rev-vdW-DF2 predicts that an ordered monolayer of the thiol C11H22S (R-SH → RS* + H*, R = undec-10-enyl, H* on a surface anion) on clean anatase TiO₂(101) surface (3.45 molecules per nm², 2 per cell) (remark: protons moved, so the layer isn't quite the equation's product) has a number of gauche bonds in the tails of 0 per cell, a mean number of bonds to the surface of 1 per molecule and a mean bond length from the molecule's S to the surface's Ti of 2.77 Å.

rev-vdW-DF2 predicts that an ordered monolayer of the phosphonic acid C6H6F9O3P (R-PO(OH)2 → RPO3H* + ½ H2, R = 1H,1H,2H,2H-perfluorohexyl) on bare Cu(111) (3.04 molecules per nm², 1 per cell) has a number of gauche bonds in the tails of 0 per cell, a mean number of bonds to the surface of 2 per molecule and a mean bond length from the molecule's O to the surface's Cu of 2.05 Å.

rev-vdW-DF2 predicts that an ordered monolayer of the phosphonic acid C6H6F9O3P (R-PO(OH)2 → RPO3H* + ½ H2, R = 1H,1H,2H,2H-perfluorohexyl) on adsorbate-free W(110) surface (3.54 molecules per nm², 1 per cell) has a number of gauche bonds in the tails of 0 per cell, a mean number of bonds to the surface of 3 per molecule and a mean bond length from the molecule's O to the surface's W of 2.27 Å.

rev-vdW-DF2 gives an ordered monolayer of the alkyne C20H38 (R-C≡CH → RCC* + ½ H2, R = octadecyl) on bare Mo(110) (4.09 molecules per nm², 2 per cell) a number of gauche bonds in the tails of 0 per cell, a mean number of bonds to the surface of 6 per molecule and a mean bond length from the molecule's C to the surface's Mo of 2.22 Å.